Calculated properties

* SrCaCdBiAs [Cmc21]: r2SCAN+rVV10 electrons per atom (filled shells, Cd 4d) 10, band centre from the valence band top (filled shells, Cd 4d) -9.25 eV, electrons per atom (filled shells, Bi 6s) 1.8, band centre from the valence band top (filled shells, Bi 6s) -10.86 eV, electrons per atom (filled shells, Bi 6p) 4.7, band centre from the valence band top (filled shells, Bi 6p) -2.05 eV
* MnIr<sub>4</sub>Al<sub>3</sub> [Pmmm, orthorhombic]: r2SCAN electrons per atom (filled shells, Mn 3d) 5.5, band centre from the Fermi level (filled shells, Mn 3d) -3.03 eV, electrons per atom (filled shells, Ir 5d) 8.2, band centre from the Fermi level (filled shells, Ir 5d) -3.61 eV, electrons per atom (filled shells, Al 3p) 2.2, band centre from the Fermi level (filled shells, Al 3p) -5.12 eV
* NaAg<sub>3</sub>TiS<sub>4</sub> [P-43m, cubic]: r2SCAN electrons per atom (filled shells, Ag 4d) 9.8, band centre from the valence band top (filled shells, Ag 4d) -3.66 eV, electrons per atom (filled shells, Ti 3d) 2.8, band centre from the valence band top (filled shells, Ti 3d) -2.82 eV, electrons per atom (filled shells, S 3p) 4.9, band centre from the valence band top (filled shells, S 3p) -3.11 eV
* NiRuGaAl [Pmmm, orthorhombic]: r2SCAN electrons per atom (filled shells, Ni 3d) 8.9, band centre from the Fermi level (filled shells, Ni 3d) -2.37 eV, electrons per atom (filled shells, Ru 4d) 7.6, band centre from the Fermi level (filled shells, Ru 4d) -2.97 eV, electrons per atom (filled shells, Ga 4s) 1.0, band centre from the Fermi level (filled shells, Ga 4s) -8.21 eV
* Nb<sub>2</sub>Mn<sub>21</sub>C<sub>6</sub> [Fm-3m, cubic]: r2SCAN electrons per atom (filled shells, Nb 4d) 4.4, band centre from the Fermi level (filled shells, Nb 4d) -2.45 eV, electrons per atom (filled shells, Mn 3d) 5.7, band centre from the Fermi level (filled shells, Mn 3d) -2.72 eV, electrons per atom (filled shells, C 2p) 3.5, band centre from the Fermi level (filled shells, C 2p) -5.16 eV
* Sr<sub>3</sub>Mg<sub>4</sub>Ga<sub>4</sub> [Immm, orthorhombic]: r2SCAN electrons per atom (filled shells, Ga 4s) 1.6, band centre from the Fermi level (filled shells, Ga 4s) -5.89 eV, electrons per atom (filled shells, Ga 4p) 3.4, band centre from the Fermi level (filled shells, Ga 4p) -1.40 eV
* Hf<sub>8</sub>C<sub>2</sub>N<sub>3</sub> [C2/m, monoclinic]: r2SCAN electrons per atom (filled shells, Hf 5d) 2.7, band centre from the Fermi level (filled shells, Hf 5d) -2.71 eV, electrons per atom (filled shells, C 2p) 3.3, band centre from the Fermi level (filled shells, C 2p) -3.47 eV, electrons per atom (filled shells, N 2p) 4.1, band centre from the Fermi level (filled shells, N 2p) -5.23 eV
* Na5Er4Si4O16F [I-4]: r2SCAN electrons per atom (filled shells, Er 5d) 1.2, band centre from the valence band top (filled shells, Er 5d) -2.79 eV, electrons per atom (filled shells, Si 3p) 0.9, band centre from the valence band top (filled shells, Si 3p) -3.60 eV, electrons per atom (filled shells, O 2p) 5.1, band centre from the valence band top (filled shells, O 2p) -1.99 eV